Within HSE06 on r2SCAN geometries, a Zn atom (bonded to 4 O; 2.40 Å from the defect) at interstitial H (charge +1; as a hydroxyl; nearest metals Zn at 2.3 Å, Zn at 2.4 Å, Zn at 2.5 Å, Zn at 2.8 Å and In at 3.3 Å) in amorphous In-Zn oxide (In:Zn = 1:3) (remark: such values missed their lab check; a learned potential made the glass; includes a lasting rearrangement of the glass) is found to have a quadrupole coupling C_Q of ⁶⁷Zn of -21.5 MHz.